First-principles data

PtCu in P4/mmm, #123, at 12 GPa; MEAM (force field); lowest optical phonon at the zone centre (negative if imaginary): 178.3 cm⁻¹